When beta-AlGaO3 (#12) (-1.5% uniaxial deformation along [010]) is calculated with MACE-MPA-0+D3(BJ) (machine-learned potential), the energy relative to the unstrained cell is 2.168 meV/atom and the uniaxial stress, positive in tension is -4.495 GPa.
When Sn3Pb4Se7 (#166) ((0001) in-plane biaxial strain of -1%) is calculated with LDA, the energy relative to the unstrained cell is 1.361 meV/atom and the mean in-plane stress, positive in tension is -0.798 GPa.
We ran PET-OMat-S (machine-learned potential) on alpha-quartz germanium dioxide (#154) (+2.4% (0001) biaxial strain, out-of-plane dimension fixed) and found that its energy relative to the unstrained cell is 4.049 meV/atom and its mean in-plane stress, positive in tension is 1.816 GPa.
We ran PET-OMAD-S+D3(BJ) (machine-learned potential) on PZT 50/50 (Pb2ZrTiO6) (#25) ((010) in-plane biaxial strain of +2%) and found that its energy relative to the unstrained cell is 6.697 meV/atom and its mean in-plane stress, positive in tension is 3.849 GPa.
We ran MACE-MPA-0 (machine-learned potential) on ZnMgO2 (#156) ((0001) in-plane biaxial strain of -2%) and found that its energy relative to the unstrained cell is 6.722 meV/atom and its mean in-plane stress, positive in tension is -4.529 GPa.
We ran PET-MAD-S 1.6+D3(BJ) (machine-learned potential) on Al2GaIn2Sb5 (#44) (strained +4.5% in shear between [010] and [100]) and found that its energy relative to the unstrained cell is 2.959 meV/atom and its shear stress is 0.696 GPa.
When CuAlTe2 (I-42d) (+2.4% uniaxial strain along [110], other dimensions held) is calculated with SevenNet-l3i5 (machine-learned potential), the energy relative to the unstrained cell is 4.053 meV/atom and the uniaxial stress, positive in tension is 1.896 GPa.
When SiO2 (P6422) (-2.4% biaxial strain in the (0001) plane) is calculated with PET-OMAD-S (machine-learned potential), the energy relative to the unstrained cell is 6.712 meV/atom and the mean in-plane stress, positive in tension is -3.218 GPa.